DFT results

1. Mg4AlSb (R-3m), (11-20) surface, 4.7 Å film: SevenNet-0 (machine-learned potential) surface energy γ 0.49 J/m²
2. face-centered cubic platinum, (001)-oriented surface, film thickness 3.9 Å: DFT (PBE) workfunction 5.79 eV; vs expt.: Pt (fcc, Fm-3m): work function 5.5 eV (polycrystal)
3. BaBi4O8Sr, 2D sheet: DFT (PBEsol) (remark: doubtful: it includes the strain energy of another functional's geometry) heat of formation -1.68 eV per atom
4. Al6InP7 (Cm, no. 8), point defect In_Al^0 (site 4 of 6), 42-atom supercell: DFT (PBE) calculated electronic gap between occupied and empty levels 1.125 eV
5. InGa3Al2P6 (P1): r2SCAN meta-GGA atomic volume 21.2 Å3/atom
6. tetragonal strontium carbide, (110)-oriented surface, film thickness 5.8 Å: HSE06@PBE calculated min. direct gap 3.810 eV
7. MoS2Se2W (P3m1, no. 156), point defect Se_W^0 (next to 6 S), vs. pure elements, 36 atoms/cell: PBE+D3(BJ) defect formation enthalpy ΔHf 5.53 eV
8. PtPd (I41/amd), (110) surface, 9.8 Å film: rev-vdW-DF2 workfunction 5.26 eV
9. Cr4GeSe12Si2Sn, 2D sheet: DFT-LDA maximum site-projected spin moment 3.392 Bohr magnetons
10. HfMoN2 (P-6m2), (11-20) surface, 3.6 Å film: DFT-LDA near-Fermi-level density of states (DOS, window half-width ≈ 0.2 eV) 0.680 states/eV per atom
11. zinc-blende MgSe (F-43m), (110) surface, 12.6 Å film: PBE+D3(BJ)+SOC electron affinity 3.50 eV
12. tungsten mononitride (P3m1, no. 156), point defect O_N, (0001)-oriented, in-plane biaxial strain of +1.2%, 1 of 18 sites doped: AM05 (remark: doubtful: it includes the strain energy of another functional's geometry) substitution energy E_sub 0.10 eV
13. CN2Ta2W (Amm2, no. 38), (010)-oriented surface, film thickness 18.4 Å: PET-OMAD-S (machine-learned potential) surface energy γ 3.26 J/m²
14. AlGa5N6 (P31m, no. 157), (10-10)-oriented surface, film thickness 9.6 Å: r2SCAN meta-GGA ionization potential (IP) 6.14 eV
15. Ge2MgO6Zn (Cm, no. 8): DFT (PBE) (remark: doubtful) hole effective mass (harmonic mean over directions) 4.258 m0
16. Cu4ScY3 (Im-3m, no. 229): WC near-Fermi-level density of states (DOS, window half-width ≈ 0.4 eV) 0.760 states/eV per atom